DFT results

crystal, symmetry, theory, magnetic moment per atom [μB per atom]
GdLiS₂, "R3̄m, no. 166", DFT (r2SCAN), 0.00